First-principles data

InP (F-43m) with Mn on 3.12% of the In sites (6.1×10²⁰ cm⁻³), periodic array of neutral dopants, at the undoped r2SCAN+rVV10 lattice, site symmetry -43m, no spin-orbit coupling by DFT (r2SCAN) (remark: not checked against measurements) -> net magnetisation per impurity atom 4 Bohr magnetons, local magnetic moment of Mn 4.04 Bohr magnetons, spin moment on the atoms adjacent to Mn -0.18 Bohr magnetons
I-doped 2H-MoTe2 (P63/mmc) with 1% of Te sites substituted (2.6×10²⁰ cm⁻³), bulk layered crystal, periodic array of neutral dopants, at the undoped r2SCAN+rVV10 lattice, no spin-orbit coupling by TASK on r2SCAN+rVV10 geometries (remark: not checked against measurements) -> net magnetisation per impurity atom 0.47 Bohr magnetons, local magnetic moment of I 0.00 Bohr magnetons, spin moment on the atoms adjacent to I 0.41 Bohr magnetons
Sn-substituted InAlP2 (P-4m2, 6.25% of Al atoms replaced, dopant density 6.8×10²⁰ cm⁻³), ordered alloy, periodic array of neutral dopants, at the undoped r2SCAN lattice, no spin-orbit coupling by HSE06 on r2SCAN geometries (remark: not checked against measurements) -> net magnetisation per impurity atom 1 Bohr magnetons, local magnetic moment of Sn 0.17 Bohr magnetons, spin moment on the atoms adjacent to Sn 0.33 Bohr magnetons
heavily beryllium-doped 4H-SiC (P6_3mc) with 1.56% carbon-site substitution (7.6×10²⁰ cm⁻³), periodic array of neutral dopants, site beside 4 Si (quasi-cubic), at the undoped r2SCAN lattice, site symmetry 3m, no spin-orbit coupling by TASK on r2SCAN geometries (remark: not checked against measurements; another form is close in energy, and other methods may prefer it) -> net magnetisation per impurity atom 2 Bohr magnetons, local magnetic moment of Be 0.41 Bohr magnetons, spin moment on the atoms adjacent to Be 0.41 Bohr magnetons
2H-MoSe2 (P63/mmc) with F on 2.08% of the Se sites (6.7×10²⁰ cm⁻³), bulk layered crystal, periodic array of neutral dopants, at the undoped r2SCAN+rVV10 lattice, site symmetry m, no spin-orbit coupling by TASK on r2SCAN+rVV10 geometries (remark: not checked against measurements; another form is close in energy, and other methods may prefer it) -> net magnetisation per impurity atom 1 Bohr magnetons, local magnetic moment of F 0.04 Bohr magnetons, spin moment on the atoms adjacent to F 1.08 Bohr magnetons
Cl-doped 2H-MoSe2 (P63/mmc) with 1.56% of Se sites substituted (5.0×10²⁰ cm⁻³), bulk layered crystal, periodic array of neutral dopants, at the undoped r2SCAN+rVV10 lattice, site symmetry 3m by r2SCAN+rVV10 (remark: not checked against measurements; another form is close in energy, and other methods may prefer it; the moment in the relaxation may come from a coarse k-mesh) -> net magnetisation per impurity atom 0.27 Bohr magnetons
Si (Fd-3m) with Cd on 1.56% of the Si sites (7.7×10²⁰ cm⁻³), periodic array of neutral dopants, at the undoped r2SCAN lattice, no spin-orbit coupling by TASK on r2SCAN geometries (remark: not checked against measurements; its carriers are neither clearly free nor bound) -> net magnetisation per impurity atom 1.38 Bohr magnetons, local magnetic moment of Cd 0.14 Bohr magnetons, spin moment on the atoms adjacent to Cd 0.27 Bohr magnetons
α-Ga2O3 (R-3c) with W on 6.25% of the Ga sites (2.6×10²¹ cm⁻³), periodic array of neutral dopants, at the undoped r2SCAN lattice, no spin-orbit coupling by HSE06 on r2SCAN geometries (remark: not checked against measurements) -> net magnetisation per impurity atom 3 Bohr magnetons, local magnetic moment of W 2.32 Bohr magnetons, spin moment on the atoms adjacent to W 0.10 Bohr magnetons
R3m-phase InGaZnO4 doped on the Ga site at Se/(Se + Ga) = 11.1 at.% (1.4×10²¹ Se atoms/cm³), crystal with Ga and Zn in separate layers, periodic array of neutral dopants, at the undoped r2SCAN lattice, site symmetry m, no spin-orbit coupling by TASK on r2SCAN geometries (remark: not checked against measurements; another form is close in energy, and other methods may prefer it) -> net magnetisation per impurity atom 1 Bohr magnetons, local magnetic moment of Se 0.45 Bohr magnetons, spin moment on the atoms adjacent to Se 0.28 Bohr magnetons